Simulation summary

EuCrO₄(100) [I4₁/amd] (slab thickness = 7.3 Å) was studied in PBEsol, where its surface energy σ equals 0.40 J/m2. Within r²SCAN+D4, MgS₂(112̄0) [R3̄m] (slab thickness = 9.8 Å) (remark: doubtful: it includes the strain energy of another functional's geometry) is found to have a surface energy σ of 0.78 J/m2. Within PBEsol, Al₄Si(101) [I4/m] (slab thickness = 13.5 Å) is found to have a surface energy σ of 1.10 J/m2. Within r2SCAN, ordered Mg₀.₂₅Zn₀.₇₅Te(112̄0) [P3m1] (slab thickness = 6.5 Å) is found to have a surface energy σ of 0.30 J/m2. Within PBEsol, the (010) surface of In2Al3PAs4 [Cm] (6.1 Å film) is found to have a surface energy σ of 0.77 J/m2. Within r2SCAN, ordered Cd₀.₇₅Zn₀.₂₅S₀.₇₅Se₀.₂₅(010) [Cm] (slab thickness = 6.1 Å) is found to have a surface energy σ of 0.41 J/m2. Within HSE06, V₉W(010) [P2₁/m] (slab thickness = 4.2 Å) (remark: doubtful: it includes the strain energy of another functional's geometry) is found to have a surface energy σ of 2.80 J/m2. Pd₄Te(010) [Fdd2] (slab thickness = 13.2 Å) was studied in vdW-DF-cx (remark: doubtful: it includes the strain energy of another functional's geometry), where its surface energy σ equals 1.09 J/m2. Co₃Ag₂Cu₂(100) [I4mm] (slab thickness = 6.6 Å) was studied in HISS (remark: doubtful: it includes the strain energy of another functional's geometry), where its surface energy σ equals 1.11 J/m2. Within MS-PBEl, the (10-10) surface of MgRh3In2 [P-3m1] (15.5 Å film) (remark: doubtful: it includes the strain energy of another functional's geometry) is found to have a surface energy σ of 1.89 J/m2. The (100) surface of NbWB [Cmcm] (6.5 Å film) was studied in SevenNet-l3i5 (machine-learned potential), where its surface energy σ equals 3.69 J/m2. Within PET-OMAD-S (machine-learned potential), Ti₃Ir(110) [Fm3̄m] (slab thickness = 11.0 Å) is found to have a surface energy σ of 2.02 J/m2. Ti₇Nb₃(010) [C2/m] (slab thickness = 9.2 Å) was studied in PET-OMat-S (machine-learned potential), where its surface energy σ equals 1.57 J/m2. Within PBEsol, Mg₃RhCu₂In₃(101̄0) [P6̄2m] (slab thickness = 19.7 Å) is found to have a surface energy σ of 0.94 J/m2. Pt₄Ag(110) [I4/m] (slab thickness = 13.3 Å) was studied in r2SCAN, where its surface energy σ equals 2.28 J/m2. Within MEAM (force field), VCo₅(010) [Cmmm] (slab thickness = 10.5 Å) is found to have a surface energy σ of 2.14 J/m2. Within HSE06, ordered Hg₀.₅Zn₀.₅S(010) [Cm] (slab thickness = 5.9 Å) is found to have a surface energy σ of 0.34 J/m2. LiTbSe₂(101̄0) [R3̄m] (slab thickness = 3.5 Å) was studied in PBEsol, where its surface energy σ equals 0.74 J/m2. Within r²SCAN+D3(BJ), Ti₃MoC₄(010) [C2/m] (slab thickness = 7.6 Å) is found to have a surface energy σ of 3.94 J/m2. scheelite-type SrZnF₄(001) (slab thickness = 5.8 Å) was studied in r2SCAN, where its surface energy σ equals 0.55 J/m2. Within r²SCAN+SOC, the (100) surface of Ba2SrAg [Pnma] (12.7 Å film) (remark: doubtful: it includes the strain energy of another functional's geometry) is found to have a surface energy σ of 0.46 J/m2. Within PET-MAD-S 1.6 (machine-learned potential), the (001) surface of scheelite-type CaMoO4 [I41/a] (8.5 Å film) is found to have a surface energy σ of 0.54 J/m2. LaBiO₂Se(110) [P2₁/m] (slab thickness = 10.3 Å) was studied in LDA (remark: doubtful: it includes the strain energy of another functional's geometry), where its surface energy σ equals 0.67 J/m2. SrAg₂AlSe₄(001) [I222] (slab thickness = 7.8 Å) was studied in r2SCAN, where its surface energy σ equals 0.37 J/m2.